DFT results

* La2Pd2In3 (space group C2/m): r2SCAN main component V_zz of the EFG tensor at La 8.67 ×10²¹ V/m², asymmetry parameter of the electric field gradient at La 0.63, magnitude of the La quadrupole coupling constant 43.2 MHz, highest-frequency La NQR line 8.86 MHz, main component V_zz of the EFG tensor at Pd 8.01 ×10²¹ V/m², asymmetry parameter of the electric field gradient at Pd 0.62
* NaBa4Bi3O12 (space group Im-3m): r2SCAN Pugh's ratio B/G 1.66, longitudinal sound velocity 5.02 km/s, speed of sound (transverse waves) 2.90 km/s, average sound speed v_avg 3.22 km/s, T_Debye 383 K, κ_ph,min 0.96 W/m·K
* FeNi2Rh5 (space group I4/mmm): r2SCAN ⟨V_Bader⟩(Fe) 9.8 Å3, ⟨V_Bader⟩(Ni) 10.5 Å3, ⟨V_Bader⟩(Rh) 14.5 Å3
* Co2PuCl8 (space group P-1): r2SCAN+U+rVV10 volume 22.5 Å3/atom
* La2PdPt3Si4 (space group P-4m2): r2SCAN interband contribution to ε_2 at 3 eV 11, interband contribution to ε_2 at 5 eV 8.3
* YScInAl (space group P4mm): r2SCAN interband contribution to ε_2 at 3 eV 14, interband contribution to ε_2 at 5 eV 6.5
* Zr2Rh5In (space group Pbam): r2SCAN ⟨ε_2^inter⟩ (800–2500 nm) 28
* C15H17BrN2O4 (space group P2_1): r2SCAN+rVV10 effective electron mass in the a direction 2.7 m_e